Computed values

| Compound | Space group | System | Theory | Remark | γ_surf [J m⁻²] |
|---|---|---|---|---|---|
| PdNi3In6 | P3m1 | (11-20) surface, 8.8 Å film | HSE06 hybrid DFT | doubtful: it includes the strain energy of another functional's geometry | 1.01 |
| TaPd | P4/mmm, tetragonal | (110) surface plane, 3.9 Å thin film | r2SCAN+SOC | - | 2.42 |
| Au8CuIn2 | Immm, orthorhombic | (001) surface plane, 5.9 Å thin film | r2SCAN meta-GGA | - | 0.82 |
| FeCo3Pd2 | P-3m1 | (10-10) surface, 9.1 Å film | DFT (PBEsol) | - | 2.13 |
| Rb2NaRhBr6 | P-3m1, trigonal | (10-10) surface plane, 12.7 Å thin film | DFT (PBEsol) | - | 0.09 |
| Ca3Zn2Ga | P-3m1, trigonal | (11-20) surface plane, 7.7 Å thin film | MACE-MPA-0 (machine-learned potential) | - | 0.61 |
| Ba2SnBi2 | P4/mbm | (100) surface, 16.8 Å film | DFT-LDA | doubtful: it includes the strain energy of another functional's geometry | 0.55 |
| SrCuO6I | P312, trigonal | (11-20) surface plane, 10.3 Å thin film | HISS | doubtful: it includes the strain energy of another functional's geometry | 0.92 |
| ZrAg5 | C2/m, monoclinic | (100) surface plane, 13.1 Å thin film | DFT (PBEsol) | - | 1.34 |
| Rh2ZnSn4 | R-3m, rhombohedral | (10-11) surface plane, 11.1 Å thin film | DFT (PBEsol) | - | 0.93 |
| tetragonal FeSi2 | - | (001) surface plane, 15.3 Å thin film | PET-MAD-S 1.6 (machine-learned potential) | - | 1.93 |
| LaRuAsO | P4/nmm | (100) surface, 8.2 Å film | r2SCAN meta-GGA | - | 1.45 |
| Y2Al3Si2 | C2/m | (100) surface, 19.8 Å film | DFT (PBEsol) | - | 1.40 |
| CaRuGa2 | R-3m | (11-20) surface, 10.5 Å film | TM | doubtful: it includes the strain energy of another functional's geometry | 1.51 |
| FeCo3Ge | Cmcm | (001) surface, 7.9 Å film | HSE03 | doubtful: it includes the strain energy of another functional's geometry | 1.84 |
| PtCu3 | I4/mmm, tetragonal | (100) surface plane, 3.7 Å thin film | DFT (PBEsol) | - | 1.97 |
| PtAu | P4/nmm, tetragonal | (001) surface plane, 8.1 Å thin film | PET-OMat-S (machine-learned potential) | - | 0.97 |
| Ga4P3Sb | I-42m, tetragonal | (100) surface plane, 14.0 Å thin film | optPBE-vdW | doubtful: it includes the strain energy of another functional's geometry | 1.17 |
| La4Sc | I4/mmm | (101) surface, 3.6 Å film | r2SCAN+SOC | doubtful: it includes the strain energy of another functional's geometry | 1.01 |
| CdHg2S3 | Imm2, orthorhombic | (100) surface plane, 6.2 Å thin film | DFT (PBEsol) | - | 0.34 |
| RbHgSbSe3 | P21/c | (001) surface, 4.2 Å film | HSE06 hybrid DFT | - | 0.15 |
| Zr3TiVN5 | Imm2, orthorhombic | (010) surface plane, 8.9 Å thin film | DFT (PBEsol) | not the ground state; doubtful | 1.45 |
| CsCl-type YbIr | - | (110) surface plane, 13.9 Å thin film | DFT (PBEsol) | - | 1.54 |
| YZrN2 | P4/mmm, tetragonal | (110) surface plane, 4.7 Å thin film | WC | doubtful: it includes the strain energy of another functional's geometry | 1.48 |